First-principles data

Calculations on Ga4AlBN2As4 (Cm) with TM (remark: doubtful: it includes the strain energy of another functional's geometry) yield a mixing enthalpy with respect to P3m1 Ga2AlNAs2 and P3m1 Ga2BNAs2 of 18.27 meV per atom.